DFT results

HfTi$_{2}$AlC$_{4}$ (Pmmm) was studied in PET-OMAD-S (machine-learned potential) (remark: without LO-TO splitting), where its highest zone-center phonon equals 675 cm-1. Within PET-OMat-S (machine-learned potential), SrCdSn$_{2}$P$_{4}$ (I$\bar{4}$) (remark: without LO-TO splitting) is found to have a highest zone-center phonon of 325 cm-1.